Q: What does r2SCAN+rVV10 give for a freestanding sheet of CdCl<sub>4</sub>Ni (C2/m) (1L)?
A: The largest on-site spin moment is 1.627 Bohr magnetons.

Q: What does r²SCAN give for Ni<sub>3</sub>O<sub>4</sub>Zn (R-3m)?
A: The largest on-site spin moment is 1.569 Bohr magnetons.

Task: estimate the GGA-PBEsol result for NaCrO2 (C2/m).
Answer: largest on-site spin moment 2.682 Bohr magnetons

Q: What does GGA-PBEsol give for a neutral Cs vacancy in Cs2NiO2 (I4/mmm) (25-atom cell)?
A: The largest on-site spin moment is 1.068 Bohr magnetons.